Calculated properties

1T-Se₂Sn (P3̄m1, No. 164), +1.5% biaxial strain in the (10-10) plane, other dimensions held / r2SCAN+rVV10 / electron effective mass: 0.35 m_e [experiment: unstrained Se2Sn (trigonal, P-3m1): electron mass = 0.4 m_e]
Cu₄GeMg₂S₆Se₂Si (Cm, No. 8), at 15 GPa / HSE / electron effective mass: 0.39 m_e